According to r2SCAN, a free-standing 2D crystal of Se3TeW2 (#26) (layer count 1) (remark: doubtful) has an ionisation energy of 5.4 eV.
According to r2SCAN+D3(BJ), a neutral sulfur antisite on the tantalum site (next to 6 S) in S3SeTaW (#156) (supercell of 36 atoms) has an average DOS within approximately ±0.4 eV of the Fermi level of 0.261 states/eV per atom.
At the LDA level, a CuPt-ordered AlAs2Ga(11-20) slab (#160) (film thickness 6.0 Å) shows an average nearest-neighbor distance of 2.429 Å, a height difference between the highest and lowest nuclei in the film of 4.453 Å and a shortest nearest-neighbor distance of 2.415 Å.
At the SevenNet-0 (machine-learned potential) level, Co4Fe5Pd (#123) (remark: doubtful: it relaxed to a cell whose proportions differ from the given one's by over 8%) shows a ΔEf of 0.0 eV atom⁻¹.